r2SCAN+D3(BJ) run on In2Sb2S3Te3 (P2/m), sheared by +3.6% between the [100] and [010] axes finished: density of states within about 0.2 eV of the Fermi level = 0.218 states/eV per atom, energy relative to the unstrained cell = 3.114 meV/atom, shear stress = 1.009 GPa
r2SCAN meta-GGA run on Fe6BSi2 (P-62m) finished: density of states within about 0.2 eV of the Fermi level = 0.378 states/eV per atom, spin polarisation near the Fermi level = -50.90 %, shear modulus (Hill average) = 104.4 GPa, Young's modulus (Hill average) = 267.6 GPa, elastic constant C11 = 344.2 GPa, elastic constant C12 = 156.3 GPa
DFT-LDA run on VTaSi2As2 (P4mm), biaxial ε_∥ = +3.6%, (110) plane finished: density of states within about 0.2 eV of the Fermi level = 0.264 states/eV per atom, energy relative to the unstrained cell = 45.22 meV/atom, mean in-plane stress, positive in tension = 12.64 GPa
r2SCAN meta-GGA run on Zr2NiGeSi (C2/m), +2.4% biaxial strain in the (001) plane, other dimensions held finished: density of states within about 0.2 eV of the Fermi level = 0.539 states/eV per atom, energy relative to the unstrained cell = 19.94 meV/atom, mean in-plane stress, positive in tension = 7.703 GPa
HSE06 hybrid DFT run on Fe2YC2 (I4/mmm), constrained to the LaFe2C2 lattice finished: density of states within about 0.2 eV of the Fermi level = 0.277 states/eV per atom
rSCAN run on GaPd2Mn (Fm-3m) finished: density of states within about 0.2 eV of the Fermi level = 0.426 states/eV per atom, mean Fermi velocity = 7.766 10⁵ m/s, spin polarisation near the Fermi level = -17.70 %, largest spin moment on one atom = 3.986 μB
HSE06 hybrid DFT run on InCuCo4 (F-43m) finished: density of states within about 0.2 eV of the Fermi level = 0.436 states/eV per atom, spin polarisation near the Fermi level = -39.31 %, largest spin moment on one atom = 1.888 μB
DFT (PBEsol) run on Si3Ge6C (R3m) finished: density of states within about 0.2 eV of the Fermi level = 0.080 states/eV per atom
DFT (PBEsol) run on LaSiBi2 (P4/mmm), constrained to the LaGeBi2 lattice (remark: doubtful) finished: density of states within about 0.2 eV of the Fermi level = 0.663 states/eV per atom, mean Fermi velocity = 6.394 10⁵ m/s
GAM run on MgPd5Zn2 (I4/mmm) finished: density of states within about 0.2 eV of the Fermi level = 0.252 states/eV per atom
DFT (PBEsol) run on Al2Sn6PN (C2/m) finished: density of states within about 0.2 eV of the Fermi level = 0.431 states/eV per atom
AM05+U run on TlDySe2 (R-3m) (remark: doubtful: the run may have ended in a false, metastable or unconverged electronic or spin state) finished: density of states within about 0.2 eV of the Fermi level = 1.328 states/eV per atom, mean Fermi velocity = 1.045 10⁵ m/s, spin polarisation near the Fermi level = -87.35 %, largest spin moment on one atom = 4.673 μB
WC run on L12 Ni3Pt (Pm-3m), sheared by +3.6% between the [110] and [001] axes finished: density of states within about 0.2 eV of the Fermi level = 1.660 states/eV per atom, mean Fermi velocity = 2.465 10⁵ m/s, spin polarisation near the Fermi level = -59.29 %, largest spin moment on one atom = 0.666 μB, energy relative to the unstrained cell = 6.702 meV/atom, shear stress = 5.020 GPa
HSE06 hybrid DFT run on InZnTi (P6_3/mmc) finished: density of states within about 0.2 eV of the Fermi level = 0.253 states/eV per atom, shear modulus (Hill average) = 61.09 GPa, Young's modulus (Hill average) = 153.3 GPa, elastic constant C11 = 186.3 GPa, elastic constant C12 = 90.71 GPa, elastic constant C13 = 46.00 GPa
SCAN+rVV10 run on NiTi4Hf2Sb (Pm), biaxial ε_∥ = +1.6%, (100) plane finished: density of states within about 0.2 eV of the Fermi level = 0.974 states/eV per atom
HSE06 hybrid DFT run on Al4Pt2W2Nb (C222), at 4 GPa (remark: doubtful: the average over energy may be far from the value at the Fermi level itself, and can even change the other way) finished: density of states within about 0.2 eV of the Fermi level = 0.427 states/eV per atom